Calculations on the formation of cyclo[CCHCHCHCH]* and CO* from cyclo[C(CO)CHCHCHCH]* on the Rh(100) facet with RPBE//rev-vdW-DF2 (remark: not checked against measurements) yield a ΔE_rxn (species adsorbed separately) of -0.13 eV.
With rev-vdW-DF2, we obtain for c-[C(O)CCH₂CHCCCH₂CH₂]* + O* → c-[C(O)CCHCHCCCH₂CH₂]* + OH* on Ir(100) (remark: not checked against measurements) a ΔE_rxn (species adsorbed separately) of -0.14 eV.